Crystal & Symmetry & Case & Method & Remark & Result \\
\hline
monoclinic Hg4 S1 Se3 & Cm & - & GGA-PBE & doubtful: it includes the strain energy of another functional's geometry & formation enthalpy -0.2 eV atom⁻¹ \\
cubic Eu3 Fe1 O1 & Pm-3m & -2% (110) biaxial strain & GGA-PBEsol & - & largest atomic spin magnetic moment 6.644 μ_B \\
orthorhombic Fe2 Mn1 Ni5 Pt4 & Pmm2 & - & SevenNet-l3i5 (machine-learned potential) & without LO-TO splitting & highest phonon wavenumber at q = 0 (without LO–TO splitting) 249 1/cm \\
LaSe & Fm-3m & on the lattice of LaS & CHGNet 0.3.0 (machine-learned potential) & without LO-TO splitting & highest phonon wavenumber at q = 0 (without LO–TO splitting) 158 1/cm \\